[rev-vdW-DF2] Hf(NH2)(HI)I3 adsorbed on HfN(100) exposing both Hf and N atoms (remark: this method missed its lab check; the program warned about an electronic state): formation energy referenced to solid Hf and gas-phase HI, NH3 and H2 = -9.44 eV
[HSE06 (relaxed in HSE06)] one added water molecule (whole or as two hydroxyls) in amorphous Ga-Zn oxide (Ga:Zn = 1:1), at a site beside a void where it rests at charge 0 as two hydroxyls, with O bonded to Ga at 1.88 Å, Ga at 1.98 Å, and O bonded to Ga at 2.00 Å, Ga at 2.14 Å, Ga at 2.20 Å, Fermi level at the conduction band minimum, against water vapour (remark: a learned potential made the glass; not checked against measurements, and a related check on crystals missed; without dispersion; one site in one model): defect formation energy E^f[X^q] for q = 0 = -0.27 eV
[DD-PBE0] amorphous indium zinc oxide (1:2 In:Zn) with one O replaced by N, O site with O–Zn bonds of 1.86, 1.90 and 1.90 Å before defect formation, εF at the CBM, μ = ½E(N2) and ½E(O2) (remark: a learned potential made the glass; not checked against measurements, and a related check on crystals missed; one site in one model): defect formation energy E^f[X^q] for q = +1 = 5.32 eV, defect formation energy E^f[X^q] for q = -1 = 3.89 eV
[DFT-HSE06] single H2O inserted into amorphous In-Ga-Zn oxide (3:2:1 cation ratio) as an intact molecule or an OH pair, at a site beside a void where it rests at charge 0 as two hydroxyls, with O bonded to In at 2.19 Å, In at 2.27 Å, In at 2.38 Å, and O bonded to Ga at 1.96 Å, Ga at 2.02 Å, Fermi level at the conduction band minimum, against water vapour (remark: a learned potential made the glass; not checked against measurements, and a related check on crystals missed; without dispersion; one site in one model): defect formation energy E^f[X^q] for q = 0 = -0.24 eV
[RPBE//rev-vdW-DF2] CH3CH2CH2 adsorbed on Si-terminated hexagonal MoSi2(10-11) (remark: the same calculation in rev-vdW-DF2 missed its lab check): energy of formation from CH4(g) and H2(g) = 2.07 eV
[RPBE//rev-vdW-DF2] Rh(cyclo[CCHCHCHCH])(CO)2 adsorbed on Rh(111) precovered with 5.7 CO per nm², 1.57 nm² of surface per periodic cell (remark: the same calculation in rev-vdW-DF2 missed its lab check on clean surfaces): formation energy referenced to solid Rh and gas-phase CH4, H2O and H2 = 10.19 eV
[rev-vdW-DF2] Ti(N(CH3)2) adsorbed on Si-terminated TiSi(210) (axes b < c < a) (remark: this method missed its lab check): formation energy referenced to solid Ti and gas-phase CH4, NH3 and H2 = 1.28 eV
[r²SCAN+rVV10//rev-vdW-DF2] CH2CHCO adsorbed on the Ru (0001) facet (remark: the same calculation in rev-vdW-DF2 missed its lab check; some starts fell apart, so it may be short-lived): ΔEf (vs. CH4(g), H2O(g), H2(g)) = 2.61 eV
[HSE06 (relaxed in HSE06)] substitutional nitrogen impurity (N_O) in low-density (5.24 g cm⁻³) amorphous InGaZnO4, averaged across sites, EF at the CBM, relative to half the N2 and half the O2 energies (remark: a learned potential made the glass; not checked against measurements, and a related check on crystals missed): defect formation energy E^f[X^q] for q = +1 = 5.94 eV, defect formation energy E^f[X^q] for q = 0 = 4.59 eV, defect formation energy E^f[X^q] for q = -1 = 3.73 eV
[DFT-r2SCAN] an N vacancy near the interface of Si3N4 on Si(001), 3.7 Å into the amorphous Si3N4 from interface 1, at a site bonded to 3 Si, Fermi level at the VBM of Si, against N2 molecules (remark: one site in one model; not checked against measurements): E^f (q = +1) = 4.49 eV, E^f (q = 0) = 4.65 eV, E^f (q = -1) = 5.16 eV
[rev-vdW-DF2] CHC adsorbed on W(110) (remark: this method missed its lab check): energy of formation from CH4(g) and H2(g) = 0.70 eV
[RPBE//rev-vdW-DF2] Mo(CH3C(CH2)(CH3)N)((CH3)3CN)(N(CH3)2)2 adsorbed on Mo(110) (remark: the same calculation in rev-vdW-DF2 missed its lab check; some starts fell apart, so it may be short-lived): formation energy referenced to solid Mo and gas-phase CH4, NH3 and H2 = 13.10 eV